formula & system & theory & remark & result \\
\hline
adlayer of MoCp on Mo(321) & simulation cell of 1.11 nm² in the surface plane & r2SCAN+rVV10//rev-vdW-DF2 & not checked against measurements; at best metastable in rev-vdW-DF2; lies above a mixture of thinner and denser layers in rev-vdW-DF2 & average formation energy per adsorbed species at 5.4 per square nanometre, referred to solid molybdenum and the gases CH$_{4}$ and H$_{2}$ 6.48 eV \\
isolated neutral Ba–Pt atom pair & lowest-lying state found, measured from the free-atom dissociation limit & scalar-relativistic PBE0 & not checked against measurements & two-body interaction energy at 0.9 Å separation 545.5 eV; two-body interaction energy at 1 Å separation 338.7 eV; two-body interaction energy at 1.1 Å separation 210.9 eV \\